Calculated properties

Calculations on Ag4GeSb3Te8 [No. 166] with r2SCAN+rVV10 yield a N(E_F) of 0.26 per eV per atom.
Calculations on Ca2Rh3PdGe4 [P-4m2] with r²SCAN yield a N(E_F) of 0.62 per eV per atom.